{"formula": "SnGaCo", "sg": "R-3m", "xc": "RPA on RPBE's orbitals, for r2SCAN's lowest face", "γ_RPA [J/m^2]": 1.03}
{"formula": "purple gold (Al2Au)", "xc": "RPA on RPBE's orbitals, for r2SCAN's lowest face", "γ_RPA [J/m^2]": 1.35}